Compound	System	Method	Remark	Result
the aqueous cleavage of the Si-O bond of Si(OH)2F-OSi(OH)3 (a cluster model of SiO2) by water (helped by NH3)	3 further explicit waters, etchant at 1 mol/L, associative path	ωB97M-V/SMD//B3LYP-D4	this method missed its lab check	ΔG‡ at 25 °C (maximum rise in G from the reactants or any prior minimum) 42.1 kJ mol⁻¹; log10 of the pseudo-first-order Eyring rate constant per bond in s⁻¹ at 25 °C and 1 mol/L etchant 5.4; base-10 logarithm of the second-order rate constant per bond in L/(mol·s) from the Eyring equation at 25 °C and infinite dilution 6.1
NH$_{2}$O⁻-mediated Si–N bond breaking in the Si(NH$_{2}$)$_{2}$(OH)-NHSiH$_{3}$ cluster model of silicon nitride in water	3 further explicit waters, etchant at 1 mol/L, associative path	ωB97M-V/C-PCM//B3LYP-D4	this method missed its lab check; ωB97M-V's Si-N barriers are far below those from measured etch rates	ΔG‡ at 25 °C (maximum rise in G from the reactants or any prior minimum) 65.0 kJ mol⁻¹; log10 of the pseudo-first-order Eyring rate constant per bond in s⁻¹ at 25 °C and 1 mol/L etchant 1.4
hydrolysis of the Ge–Sn bond in the GeSn cluster model GeH$_{2}$(OH)-SnH$_{3}$ by H2O in aqueous solution	3 further explicit waters, in pure water, an alternative to the lowest path found, direct path with no adduct	ωB97M-V/C-PCM//B3LYP-D4	this method missed its lab check	ΔG‡ at 25 °C (maximum rise in G from the reactants or any prior minimum) 123.6 kJ mol⁻¹
H$_{2}$SO$_{4}$-promoted aqueous hydrolysis of the B–O bond in the borosilicate glass model cluster B(OH)$_{2}$–OSi(OH)$_{3}$	3 further explicit waters, etchant at 1 mol/L, its parts already together, an alternative to the lowest path found, associative path	ωB97M-V/SMD//B3LYP-D4	this method missed its lab check	ΔG‡ at 25 °C (maximum rise in G from the reactants or any prior minimum) 60.2 kJ mol⁻¹
oxidation of the Si–H bond in the SiGe cluster model Si(GeH$_{3}$)F$_{2}$–H by HO$_{2}$⁻ in water	3 further explicit waters, etchant at 1 mol/L, multistep oxidation	LC-ωPBE-D3(BJ)/SMD//B3LYP-D4	this method missed its lab check	ΔG‡ at 25 °C (maximum rise in G from the reactants or any prior minimum) 90.9 kJ mol⁻¹; log10 of the pseudo-first-order Eyring rate constant per bond in s⁻¹ at 25 °C and 1 mol/L etchant -3.1
the aqueous cleavage of the Si-N bond of Si(NH2)3-NHSiH3 (a cluster model of silicon nitride) by two HF	3 further explicit waters, etchant at 1 mol/L, its parts already together, associative path	LC-ωPBE-D3(BJ)/SMD//B3LYP-D4	this method missed its lab check; probably overstates the barrier, as another protonated group would leave first; ωB97M-V's Si-N barriers are far below those from measured etch rates	ΔG‡ at 25 °C (maximum rise in G from the reactants or any prior minimum) 50.5 kJ mol⁻¹; log10(k$_{Eyring}$/s⁻¹) per bond at 25 °C with 1 mol/L pre-associated etchant 4.0
aqueous cleavage of the Si-O bond of Si(OH)2-O in the ring Si(OH)2O(Si(OH)2O)2 (a cluster model of strained SiO2) by water	3 further explicit waters, in pure water, an alternative to the lowest path found, associative path	PBE0-D3(BJ)/SMD//B3LYP-D4	this method missed its lab check	ΔG‡ at 25 °C (maximum rise in G from the reactants or any prior minimum) 104.9 kJ mol⁻¹
the aqueous cleavage of the Si-N bond of Si(NH2)3-NHSiH3 (a cluster model of silicon nitride) by H2SO4	3 further explicit waters, etchant at 1 mol/L, its parts already together, associative path	ωB97M-V/C-PCM//B3LYP-D4	this method missed its lab check; probably overstates the barrier, as another protonated group would leave first; ωB97M-V's Si-N barriers are far below those from measured etch rates	ΔG‡ at 25 °C (maximum rise in G from the reactants or any prior minimum) 60.7 kJ mol⁻¹; log10(k$_{Eyring}$/s⁻¹) per bond at 25 °C with 1 mol/L pre-associated etchant 2.2